[r²SCAN+rVV10] a-HfSiO4, reaction Hf-O + CH3OH → Hf-OCH3 + H-O of one molecule with one Hf-O bond, precursor complex for attack at the Hf of one HfO6 unit, on a typical 2.02 Å bond whose leaving O is shared by 3 Hf at 113° and 147° to it (remark: a learned potential made the glass; other bonds change too): Hf(attacked)–O(leaving) distance = 2.03 Å, d(Hf–O) between the attacked atom and the O from the molecule = 3.68 Å, r(O_mol···H_transferred) = 1.01 Å, distance between the leaving O and the transferred H = 3.34 Å
[RPBE] tetragonal TiAl (space group No. 123), L1₀, (110)[1-10] shear, other stresses relaxed (remark: not checked against measurements): engineering shear strain γ at the ideal shear strength = 22.1 %